Calculations on Mo replacing In (Mo_In) in bixbyite indium sesquioxide (charge +1, spin 1, on the In site with 6 O at a mean 2.19 Å, about C2 symmetry, nucleus: In with 6 O at 2.17 to 2.26 Å, 3.82 Å from the atom with the most spin, mean of 2 alike) with HSE06 (remark: the isotropic part lacks core polarization) yield a smallest-magnitude principal value of the ¹¹⁵In hyperfine tensor of 15.3 MHz, a ¹¹⁵In A-tensor principal component (middle in magnitude) of 15.6 MHz and a largest-magnitude principal component of the indium-115 hyperfine interaction of 17.6 MHz.